DFT results

We ran PBEsol on boron at the coincidence-lattice interface of copper (111) with the titanium-terminated (111) face of TiN (one impurity atom per 0.66 nm², near-coincidence match of 4:3 surface cells, in-plane rotation 30°, misfit accommodated by straining TiN -2.4% and -2.4%) (remark: not checked against measurements; an idealized interface, with no sites tried inside the TiN) and found that its segregation energy from an interstitial site in bulk Cu (negative if bound) (most stable site) is -1.29 eV.
We ran transition-state theory on r2SCAN+rVV10 with RPBE's prefactor on a single Ni adatom on Ni(111) under 3% of biaxial tension (remark: not checked against measurements; only a scale, as the barrier is under 3 kT) and found that its rate per path of hopping in the easiest direction (100 °C) is 1.5e+11 s⁻¹, its rate per path of hopping in the easiest direction (250 °C) is 3.3e+11 s⁻¹ and its rate per path of hopping in the easiest direction (400 °C) is 5.1e+11 s⁻¹.
When CH2* on Al3Ti(110) (Al-terminated) with 12.1 C per nm² pre-adsorbed (surface cell area 1.4 nm²) is calculated with rev-vdW-DF2 (remark: the surface itself rearranges; the layer rearranges into a lower form than its reference; an adsorbed state may be short-lived; the search may have missed a lower arrangement of the layer; may include a further rebuilding of the surface), the work function change on adsorption is -0.04 eV and the highest harmonic wavenumber of the adsorbate is 2997 cm-1.
When Mg on Hf's site next to Si on Hf's site in HfZrO4 (space group Pc) (polar orthorhombic phase, Hf and Zr in alternate (001) planes, charge -2, C1 symmetry, local vibrational mode: the 2nd highest of 3) is calculated with r2SCAN (remark: its lab check passed, but had no case like this), the harmonic wavenumber is 889 cm-1, the harmonic wavenumber (³⁰Si in place of ²⁸Si at the defect's Si) is 878 cm-1 and the harmonic wavenumber (¹⁸O in place of ¹⁶O at an O 1.64 Å from the defect's Si) is 872 cm-1.
When the nearest metal to an H on metal at an O vacancy holding one H (charge +1) in amorphous In-Ga-Zn oxide (In:Ga:Zn = 1:1:4) is calculated with HSE06 on r2SCAN geometries (remark: such values missed their lab check; a learned potential made the glass; some sites include a lasting rearrangement of the glass), the size of the quadrupole coupling C_Q of ⁷¹Ga (highest of 8 sites where that is Ga) is 32.7 MHz and the scatter (1σ) of the size of the quadrupole coupling C_Q of ⁷¹Ga (over 8 sites where that is Ga) is 9.8 MHz.
We ran r2SCAN+rVV10 on the reaction O-In(acac)2* + H2O → O-In(OH)(acac)* + Hacac (co-reactant's ligand exchange; following O-H* + In(acac)3 → O-In(acac)2* + Hacac; the grafted In is bonded to one O and one OH of the surface) on α-cristobalite SiO2(101) surface with 4.9 single silanol groups/nm² (1.63 nm² supercell) (remark: charges from the smooth valence density) and found that its Bader charge of the reacting In atom at the transition state is 2.04 e.
We ran HSE06 on r2SCAN geometries on a Ga atom (bonded to 5 O at 1.87 to 2.10 Å) in amorphous ternary oxide containing indium and gallium in a mole ratio of 1 to 2 (pristine, quenched model 7) (remark: such values missed their lab check; a learned potential made the glass) and found that its quadrupole coupling C_Q of ⁷¹Ga is -21.7 MHz.
We ran r2SCAN on an O atom (bonded to 1 Ga and 3 Zn; 3.29 Å from the defect) at interstitial H (charge -1; as a hydroxyl; nearest metals Zn at 2.5 Å, Ga at 2.5 Å, Zn at 2.5 Å, Ga at 2.7 Å and Zn at 3.0 Å) in a-InGaZnO (In:Ga:Zn = 1:3:6) (remark: not checked against measurements; a learned potential made the glass; metals trap two of the electrons, and in HSE06 such forms are almost never as stable as charge +1; includes a lasting rearrangement of the glass; without the cell's charged background, about 0.2 eV higher per unit of positive charge; with the core hole its sign may differ) and found that its initial-state O 1s binding-energy shift (relative to its element's mean in the defect-free film) is -0.20 eV and its initial-state O 1s binding-energy shift (relative to the same atom without the defect) is -0.05 eV.
When vacancy-assisted cadmium migration in tantalum mononitride (TaN) (space group P-6m2, No. 187) (occupying the N lattice site, associated with a missing N atom) is calculated with r2SCAN (remark: a structure wasn't relaxed in its final electronic state), the Bader charge of Cd (at the transition state) is -0.52 e, the magnetic moment of Cd (at the transition state) is 0.03 μB, the relaxation volume (at the transition state) is 20.5 Å³, the shortest Cd-N distance (at the transition state) is 2.08 Å and the shortest Cd-Ta distance (at the transition state) is 2.37 Å.
We ran HSE06 on r2SCAN geometries on an In atom (bonded to 5 O; 3.70 Å from the defect) at an O vacancy (charge +2; the missing O was bonded to 2 In and 2 Ga; nearest metals Ga at 2.3 Å, Ga at 2.3 Å, In at 2.4 Å, In at 2.4 Å and In at 3.6 Å) in amorphous ternary oxide containing indium and gallium in a mole ratio of 2 to 1 (remark: such values missed their lab check, which had only other elements; a learned potential made the glass; the sign means little, as η is near 1) and found that its quadrupole coupling C_Q of ¹¹⁵In is -285 MHz.
When the reaction Mo(CH2CHCH2)3(CH2CHCH)* → Mo(CH2CHCH2)3* + CH2CHCH* on Mo(110) precovered with 9.1 O per nm² (1.75 nm² cell) is calculated with rev-vdW-DF2 (remark: this method missed its lab check on clean surfaces' barriers), the activation barrier from the adsorbed reactant is 0.52 eV and the reverse activation barrier from the separately adsorbed products is 1.35 eV.
When the aqueous species Co(C2H2N3)(C2H3N3)(H2O)4⁺ (octahedral, quartet, ligand bound by 2 ring N, protonated at ring N; ligand, in any protonation state: 1,2,4-triazole) is calculated with ωB97M-V/SMD//B3LYP-D4 with no outer waters, the lowest Wiberg bond order from Co to the ligand's ring N is 0.21, the highest Wiberg bond order from Co to the ligand's ring N is 0.24, the lowest Wiberg bond order from Co to water is 0.14 and the highest Wiberg bond order from Co to water is 0.15.
We ran ωB97X-D3(BJ) on the reactant complex of the gas-phase ligand exchange MoHF5 + AlH3 → MoH2F4 + AlH2F (singlet) and found that its Al-F distance (bond that the reaction forms) is 2.06 Å and its Al-F Mayer bond order (bond that the reaction forms) is 0.23.
When interstitial fluorine (F_i) in diamond (carbon) (q = -1, no scattering by free electrons or holes) is calculated with HSE06 (partly with r2SCAN force constants) + T-matrix and Boltzmann transport (remark: the same calculation in r2SCAN missed its lab check on dopants that give free carriers; may not be converged in the phonon mesh; from a small supercell, whose images affect the defect strongly; rough, as an atom is too loosely held to be harmonic), the lattice thermal conductivity at 300 K (1e17 defects/cm³) is 2610 W/(m K), the lattice thermal conductivity at 300 K (1e18 defects/cm³) is 2520 W/(m K), the lattice thermal conductivity at 300 K (1e19 defects/cm³) is 2040 W/(m K), the lattice thermal conductivity at 300 K (1e20 defects/cm³) is 1010 W/(m K) and the lattice thermal conductivity at 300 K (1e21 defects/cm³) is 301 W/(m K).
When the reaction H2* → 2 H* on Al-terminated θ-CuAl2(001) precovered with 7.5 I per nm² (surface cell area 1.46 nm²) is calculated with optB88-vdW//rev-vdW-DF2 (remark: the same calculation in rev-vdW-DF2 missed its lab check on clean surfaces' barriers; the surface itself rearranges; the layer rearranges into a higher form than its reference, and a lower one may exist; may include a further rebuilding of the surface), the activation barrier from the adsorbed reactant is 1.33 eV, the reverse activation barrier from the separately adsorbed products is 1.02 eV, the energy of the transition state relative to the gas-phase reactant is 1.24 eV and the energy of the transition state less that on the clean surface, both relative to the gas is 0.63 eV.
When O-site N with added H close to the a-Al2O3/a-InGaZnO4 interface (within non-crystalline InGaZnO4, 6.5 Å from interface no. 1) is calculated with HISS (remark: one site in one model; a metastable level in HSE06; the glass itself may hold the carrier; the passivant doesn't stay bonded at the defect; includes a wider rearrangement of the stack; the same calculation in HSE06 missed its lab check), the transition level above valence band of amorphous InGaZnO4 (+3/+2) is 3.05 eV and the transition level above valence band of amorphous InGaZnO4 (+2/+1) is 3.28 eV.
When an In atom (neighbours O at 2.06, 2.07, 2.24, 2.25 and 2.42 Å; H at 1.95 Å; nearest metal In at 3.12 Å; 1.95 Å from the defect) at an O vacancy holding two H (charge +2; as one H on metal and a hydroxyl; the missing O was bonded to 2 In and 2 Zn; nearest metals In at 2.1 Å, In at 2.2 Å, Zn at 2.6 Å, Zn at 3.1 Å and Zn at 3.2 Å) in amorphous In-Ga-Zn oxide (In:Ga:Zn = 2:1:3) is calculated with HSE06 ΔSCF on r2SCAN geometries (remark: not checked against measurements; a learned potential made the glass; without the cell's charged background, about 0.2 eV higher per unit of positive charge), the core-level In 3d binding-energy shift (relative to its element's mean in the defect-free film) is 0.16 eV.
We ran r2SCAN+rVV10 on the reaction Ge-O + CH3OH → Ge-OCH3 + H-O of one molecule with one Ge-O bond in vitreous GeO2 (representative scissile bond of 1.76 Å, attacked Ge center 4-fold coordinated by O, departing O 2-fold by Ge with a bond angle of 126°) (remark: this method missed its lab check on reaction energies; a learned potential made the glass; the attacked bond doesn't fully break) and found that its free energy of reaction (each gas at 1 bar, 25 °C) is 0.86 eV, its free energy of reaction (each gas at 1 bar, 400 °C) is 1.58 eV and its free energy of reaction (each gas at 1 bar, 900 °C) is 2.49 eV.
We ran HISS + transition-state theory with a kT/h prefactor on oxygen vacancy near the HfO2/GaN(0001) interface (4.8 Å into the amorphous HfO2 from interface 1, the Ga face, (0001), of GaN against HfO2, total charge +1, reaction: H in the O vacancy → the vacancy + H on a nearby anion) (remark: one path at one site in one model; a higher saddle may be missing; not checked against measurements) and found that its log10 of the zero-point-corrected forward rate per second (at 125 °C) is -21.2, its log10 of the zero-point-corrected forward rate per second (at 400 °C) is -7.0, its log10 of the zero-point-corrected reverse rate per second (at 125 °C) is 7.4 and its log10 of the zero-point-corrected reverse rate per second (at 400 °C) is 9.9.
When an O vacancy plus H close to the interface between amorphous Al2O3 and a MoS2 monolayer (within non-crystalline Al2O3, 1.5 Å from interface no. 1) is calculated with HISS (remark: one site in one model; includes a wider rearrangement of the stack; a lower structure may be missing; the passivant doesn't stay bonded at the defect; an unsure charge correction; its depth differs with its charge; not checked against measurements), the passivation reaction energy (negative if exothermic) exchanging atoms with H2 molecules (Fermi level at mid-gap of monolayer MoS2) is -1.02 eV.
When the gas-phase protolysis InHF2 + H2 → InH2F + HF is calculated with transition-state theory with Eckart tunneling on ωB97M-V//ωB97X-D3(BJ) (remark: this method missed its lab check on rates), the log10 of the reaction probability per collision (100 °C, high-pressure limit) is -13.7, the log10 of the reaction probability per collision (200 °C, high-pressure limit) is -11.5, the log10 of the reaction probability per collision (300 °C, high-pressure limit) is -10.0 and the log10 of the reaction probability per collision (400 °C, high-pressure limit) is -9.0.
When layered hexagonal (held flat) AlN with Be on 4.17% of the cation sites and Si on 4.17% of the cation sites (stress-free, one quasi-random Al44Be2Si2N48 cell) is calculated with LDA (remark: not checked against measurements), the energy relative to the wurtzite phase is 202.8 meV per formula unit.
When the neutral complex [Ge(C6H4NO2)(OH)3(H2O)] in water (distorted octahedral, singlet, ligand bound by 1 carboxyl O and 1 ring N; ligand, in any protonation state: picolinate) is calculated with ωB97M-V/SMD//B3LYP-D4 with no outer waters, the Wiberg bond order from Ge to the ligand's carboxyl O is 0.47, the Wiberg bond order from Ge to the ligand's ring N is 0.43, the lowest Wiberg bond order from Ge to hydroxide is 0.67, the highest Wiberg bond order from Ge to hydroxide is 0.69 and the Wiberg bond order from Ge to water is 0.22.
We ran LDA on a (001) MgO/ZnO superlattice in the rock-salt structure (2/1 cation monolayers per period, no external stress, I4/mmm phase, a ≤ b in pseudocubic notation) (remark: not checked against measurements) and found that its lattice constant a is 4.185 Å, its lattice constant b is 4.185 Å, its lattice constant c is 4.175 Å and its volume per formula unit is 18.28 Å³.